Computed values

Crystal & Case & Functional & Remark & Result \\
\hline
amorphous InGaZnO_x (In/Ga/Zn molar ratio 1/4/1) & Ga atom (with a share of the trapped electrons; neighbours O at 1.88, 1.89 and 1.97 Å; nearest metal Zn at 2.33 Å; 3.94 Å from the defect) at interstitial H (charge -1; as a hydroxyl; nearest metals Zn at 2.4 Å, Ga at 2.5 Å, Zn at 2.6 Å, Ga at 2.6 Å and In at 3.1 Å) & LAK on r2SCAN geometries & such values missed their lab check; a learned potential made the glass; metals trap two of the electrons, and in HSE06 such forms are almost never as stable as charge +1; includes a lasting rearrangement of the glass & C_Q(⁷¹Ga) -30.9 MHz; electric-field-gradient (EFG) asymmetry η 0.37 \\
amorphous Ga-Zn oxide (Ga:Zn = 5:1) & Ga atom (neighbours O at 1.84, 1.84 and 1.94 Å; H at 1.54 Å; nearest metal Ga at 2.96 Å; 1.54 Å from the defect) at an O vacancy holding one H (charge -1; as H on metal; the missing O was bonded to 3 Ga; nearest metals Ga at 1.8 Å, Ga at 1.8 Å, Ga at 1.9 Å, Zn at 3.6 Å and Ga at 3.6 Å) & LAK on r2SCAN geometries & such values missed their lab check; a learned potential made the glass; metals trap two of the electrons & C_Q(⁷¹Ga) -32.1 MHz; electric-field-gradient (EFG) asymmetry η 0.64 \\
amorphous Ga-Zn mixed oxide with a molar Ga-to-Zn ratio of 2:1 & Ga atom (bonded to 4 O; to 5 O without the defect; 3.90 Å from the defect) at interstitial H (charge -1; as H on metal; nearest metals Ga at 1.6 Å, Zn at 2.1 Å, Ga at 2.3 Å, Ga at 2.9 Å and Ga at 3.1 Å) & HSE06 on r2SCAN geometries & such values missed their lab check; a learned potential made the glass; usually not the lowest form at this charge; includes a lasting rearrangement of the glass & C_Q(⁷¹Ga) 10.5 MHz \\
amorphous In-Ga mixed oxide with a molar In-to-Ga ratio of 1:5 & Ga atom (bonded to 4 O; 2.71 Å from the defect) at interstitial H (charge -1; as H on metal; nearest metals Ga at 1.7 Å, Ga at 1.8 Å, Ga at 2.7 Å, Ga at 3.2 Å and Ga at 3.2 Å) & LAK on r2SCAN geometries & such values missed their lab check; a learned potential made the glass; usually not the lowest form at this charge; the sign means little, as η is near 1 & C_Q(⁷¹Ga) 11.9 MHz \\
amorphous In-Ga oxide (In:Ga = 1:2) & Ga atom (bonded to 5 O at 1.83 to 1.99 Å), defect-free, quenched sample 6 & LAK on r2SCAN geometries & such values missed their lab check; a learned potential made the glass; the sign means little, as η is near 1 & C_Q(⁷¹Ga) -14.5 MHz \\
a-Ga2O3 & Ga atom (bonded to 4 O at 1.84 to 1.89 Å) (the higher in coupling of 2 such), sample 7, generated by quenching, no defect introduced & LAK on r2SCAN geometries & such values missed their lab check; a learned potential made the glass & C_Q(⁷¹Ga) 19.7 MHz \\
amorphous Ga-Zn oxide (Ga:Zn = 1:1) & Ga atom (bonded to 5 O; 3.89 Å from the defect) at an O vacancy (charge 0; the missing O was bonded to 1 Ga and 2 Zn; nearest metals Ga at 1.4 Å, Zn at 1.5 Å, Zn at 1.8 Å, Ga at 3.3 Å and Ga at 3.4 Å) & LAK on r2SCAN geometries & such values missed their lab check; a learned potential made the glass & C_Q(⁷¹Ga) 17.7 MHz \\